With PBE, we obtain for Sn4Ge3Pb3 (#44) a formation energy of 0.2 eV per atom.